Computed values

| Compound | Symmetry | System | Theory | Remark | Result |
|---|---|---|---|---|---|
| ruthenium (Ru) | P6_3/mmc | under (0001)[2-1-10] shear, all other stress components relaxed | PBEsol | the same calculation in r2SCAN missed its lab check; in r2SCAN an instability sets in before the peak | ideal shear strength (first maximum of the true stress) 20.5 GPa |
| gaseous SnMeEt | - | name: ethyl(methyl)tin | G0W0@ωB97X-D3(BJ)//ωB97X-D3(BJ) | not checked against measurements | EB of occupied level 8 (numbered from the HOMO, degenerate levels grouped) 19.9 eV; EB of occupied level 9 (numbered from the HOMO, degenerate levels grouped) 21.9 eV; EB of occupied level 10 (numbered from the HOMO, degenerate levels grouped) 23.8 eV |
| alpha-alumina | - | Zr_{Al}–H_{i} pair, energetically preferred configuration in each charge state | DD-r²SCAN | the pair may not be bound; not checked against measurements | lowest diagonal component of the elastic dipole tensor in its principal axes, for charge state +2 and a Fermi level at the valence band edge (positive if it swells the crystal) 15.0 eV; intermediate principal value of the force dipole tensor (elastic dipole, positive for dilation of the crystal) in the +2 charge state, EF at the valence band top 23.4 eV; P_max(q = +2, EF = E_VBM), largest eigenvalue of the elastic dipole tensor (positive = expansion) 44.7 eV |
| diamond cubic Si | Fd-3m | Se on Si's site next to Sn on Si's site, charge +1, spin 1/2, about C3v symmetry, nucleus: Si with 3 Si at 2.34 Å and 1 Se at 2.51 Å, with the most spin, mean of 3 alike | PBEsol on HSE06 geometries | probably depends on the cell's size; the isotropic part lacks core polarization | Fermi-contact hyperfine coupling a for silicon-29 -17.0 MHz; A_dip(²⁹Si) (A∥ = A_iso + 2A_dip) -11.2 MHz |
| molybdenum (Mo) | Im-3m | interstitial O paired with Ag substituting for Mo, 108-atom host supercell, defects separated by 2.11 Å, no host atom adjacent to both, 5 molybdenum atoms next to the oxygen | r2SCAN | not checked against measurements; the interaction reaches far, so further shells and periodic images may matter | Eb (positive if bound) 0.151 eV |
| aluminum nitride (AlN) | - | point defect Cr_{Al}, total magnetic moment 3 μB for q = 0 and 4 μB for q = -1 | HSE06 | from an extrapolated curve; such barriers missed their lab check, and real ones can be far lower | classical hole capture barrier at charge -1 from the configuration coordinate diagram 2.23 eV |
| the gas-phase dissociation PH(NEt2)2 → PH(NEt2) + NEt2 | - | - | B2GP-PLYP-D3(BJ)//ωB97X-D3(BJ) | not checked against measurements | ΔE_diss(0 K) 2.76 eV |
| F/SiO2(0001) (α-quartz, F coverage 9.7 nm⁻²) | - | etch step (*O)SiF3 + ClF3(g) → *OClF2 + SiF4(g) (ClF3 breaking the last Si-O back bond; once the site has reacted with 1 HF), lateral cell size: 1.44 nm² | r²SCAN+rVV10 | the saddle covers only a later part of the step | ZPE correction to the activation energy from the adsorbed state 0.01 eV; ZPE correction to ETS (referenced to the separated reactants) 0.03 eV |
| monoclinic ZrO2 | P21/c | Ni on Zr's site, charge -2, spin 1, about C1 symmetry, nucleus: Ni with 5 O at 1.98 to 2.27 Å, part of the defect and with the most spin | DD-PBE0 on HSE06 geometries | transition-metal guests' couplings missed their lab check; the orbital term is left out, and may be large | dipolar hyperfine parameter T for ⁶¹Ni (A∥ = A_iso + 2T) 4.28 MHz |
| earliest intermediate in F⁻ cleavage of Si–N in the nitride model cluster SiF3–NHSiH3 (silicon nitride, aqueous) | - | 6 further explicit waters, etchant at 1 mol/L, associative path; at this point: adduct | B3LYP-D4/C-PCM | - | internuclear distance of the scissile Si–N bond to the leaving group 1.726 angstrom |
| pristine (001) facet of m-HfO2 | - | Si atom (bonded to 4 O, and to O of the surface) of intact adsorbed Si(OEt)4, coverage = 0.95/nm2 | PBEsol ΔSCF on r²SCAN+rVV10 geometries | not checked against measurements; the surface is metastable, as it has a lower form; partly dissociated, with a bond stretched by over 18%; at best metastable, as a reacted form is lower | core-level Si 2p3/2 binding-energy shift (relative to Si bonded to 4 O in gaseous Si(OEt)4) 0.51 eV |
| fragmentation Ta(CH3)3(NH2)Cl2(a) → Ta(CH3)3Cl2(a) + NH2(a) on (10-11)-oriented ε-TaN with nitrogen termination | - | - | harmonic transition-state theory on r²SCAN+rVV10//rev-vdW-DF2 | the same calculation in rev-vdW-DF2 missed its lab check on barriers; a bond is so stretched that an adsorbate may be little more than its pieces; a pose with a barely broken bond is lower; the barrier may be too low, as DFT didn't follow the whole path | log10(kf/s⁻¹) at 200 °C 11.9; log10(kf/s⁻¹) at 300 °C 12.1; log10(kf/s⁻¹) at 400 °C 12.3 |
| Ta | Im-3m | Pd on Ta's site at the ⟨100⟩ edge dislocation, Burgers vector ⟨100⟩, line along ⟨011⟩, glide plane (011), one defect per 9.3 Å of line | PBEsol | - | nearest-neighbor distance of Pd in the bulk 2.84 angstrom; Löwdin atomic charge on Pd (bulk) 0.38 e |
| beta-Si3N4 | P63/m | P on Si's site next to P on Si's site, net spin 0 μB at charge +2 and 1 μB at charge +1 | DD-r²SCAN | one charge is never the lowest (negative U); the pair isn't bound at some charges; such values missed their lab check | vertical photoluminescence energy for electron capture at charge +2 1.63 eV; vertical optical transition energy for electron ionization at q = +1 5.16 eV; vertical luminescence energy for valence-band hole capture, initial defect charge +1 1.79 eV; vertical excitation energy from the VBM to the defect level, initial charge state +2 5.32 eV |
| substitutionally Ni-doped Σ5 (310)[001] symmetric tilt GB in fcc Cu | - | boundary decorated with one Ni atom per 0.20 nm², elongated along its normal at 0 K with the cross-section held fixed, bicrystal cell of 40 sites, smallest width 3.6 Å, interboundary distance 12 Å | r2SCAN | not checked against measurements; the boundary hardly binds this guest, so it's unlikely to reach this coverage; too small to tell from the scatter between runs | change in ideal tensile strength (ITS) with respect to the undoped grain boundary -5.1 % |
| arsenic triselenide (As2Se3) | C2/m | point defect Pb_{As}, 4i lattice site, nearest-neighbour shell of 3 Se atoms, mean separation 2.47 Å | r²SCAN+rVV10 with HSE06 band edges + a hydrogenic model with r²SCAN's band mass | spin-orbit coupling matters here, and is left out; this method missed its lab check | acceptor ionization energy (0/1-) 0.00 eV; charge-state transition level (0/1-) under the CBM 1.06 eV |
| gallium nitride (GaN) | - | Ca_{Ga}–F_{i} pair, charge -1, spin 1/2, about C1 symmetry, nucleus: F with 3 Ga at 2.00 to 2.19 Å, 1 Ca at 2.19 Å and 1 N at 2.25 Å, part of the defect, 2.25 Å from the atom with the most spin | r²SCAN on HSE06 geometries | - | net unpaired spin inside the atomic Voronoi polyhedron 0.040 electrons |
| barium-doped Hf0.5Zr0.5O2, antipolar orthorhombic phase (Pbca), 3.12% of cation sites doped, 1.56% of oxygen sites vacant as compensation | - | epitaxially strained to the (001) plane of the polar phase at -3% biaxial strain, in its own lowest-energy orientation, single Zr16Hf15BaO63 SQS | r2SCAN | not checked against measurements | min(apc, bpc, cpc) 4.903 angstrom; intermediate pseudocubic lattice constant 5.130 angstrom; max(apc, bpc, cpc) 5.321 angstrom |
| thermal atomic layer deposition of nickel on Ni(111) from Ni(dmap)2 and NH3, dosed in that order | - | doses: 10 Pa for 2 s then 100 Pa for 10 s, with 5 s purges, dmap: 1-dimethylamino-2-propoxide | a mean-field microkinetic model on optB88-vdW//rev-vdW-DF2 (worse than guessing on published processes) | this model missed its lab check; the model has no sink for the precursor's carbon, so any that stays limits growth; saturation is unsure, as dense layers rebuild the surface; unlimited, CVD-like growth from an endless supply of gas, with solid C favoured | net Ni GPC at 400 °C 80 atoms/nm² |
| gaseous TiCl3(OPh) | - | name: trichloro(phenoxo)titanium | binary-encounter-Bethe (BEB) theory on G0W0 levels//ωB97X-D3(BJ) | not checked against measurements | electron-impact TICS at 70 eV 28.3 Å²; electron-impact TICS at 100 eV 27.5 Å²; electron-impact TICS at 200 eV 21.8 Å²; electron-impact TICS at 500 eV 12.8 Å²; electron-impact TICS at 1000 eV 7.75 Å² |
| Al substituting for Ru at the coincidence interface of RuAl(110) with Si-terminated 3C-SiC(111) | - | antisite on the most compressed Ru position, 1 antisite per 1.64 nm² of interface area, 13:20 surface unit-cell matching, 16.1° relative rotation, SiC strains 0.8% and -1.3% | r2SCAN | not checked against measurements; an idealized interface, with no sites tried inside the SiC; the host has moments that may be an artifact | E_seg vs. substitutional solute in bulk RuAl (E_seg < 0: segregation favored) 0.35 eV |
| cobalt (Co) | Fm-3m | step edge parallel to [010] between (100) terraces, 6-fold coordinated Co atom (neighbors within 2.94 Å) on the stepped (501) surface with 8.7 Å wide terraces and unreconstructed single-layer steps | PBEsol | - | displacement u⊥ from the bulk lattice site (normal to the vicinal plane, positive outwards) -0.12 angstrom; average bond length change relative to bulk -3.0 %; occupied d-band center relative to the Fermi level -2.08 eV; magnetic moment on the atom 1.90 μB |
| 4H-silicon carbide | - | P_{C}–C_{i} pair, hexagonal C site, spin moment 1 μB in charge state 0 and 0 μB in charge state -1 | DD-r²SCAN | such values missed their lab check | full width at half maximum of the emission band at 0 K for electron capture at charge 0 0.37 eV; 0 K emission peak width (FWHM) for capture of a VBM hole by the -1 charge state 0.42 eV |
| reaction Ni(tmeda)Cl2* → NiCl2* + tmeda* on Al/Ni-terminated NiAl(110) precovered with 11.0 H per nm² | - | 1.64 nm² cell, tmeda: tetramethylethylenediamine | harmonic transition-state theory on optB88-vdW//rev-vdW-DF2 | the same calculation in rev-vdW-DF2 missed its lab check on clean surfaces' barriers; only an estimate, as no saddle converged; may be too fast, as any rise to the separated fragments isn't counted | log10(kf/s⁻¹) at 200 °C 5.8; log10(kf/s⁻¹) at 300 °C 7.1; log10(kf/s⁻¹) at 400 °C 7.9 |